Calculated properties

Q: What does DD-PBE0 on HSE06 geometries give for a zirconium–niobium defect pair (Zr_Hf–Nb_Hf) in monoclinic hafnium(IV) oxide in P2_1/c (charge 0, spin 1/2, about C1 symmetry, nucleus: Hf with 7 O at 2.04 to 2.24 Å, 3.41 Å from the atom with the most spin)?
A: The atomic spin population (Voronoi partitioning) is 0.006 electrons.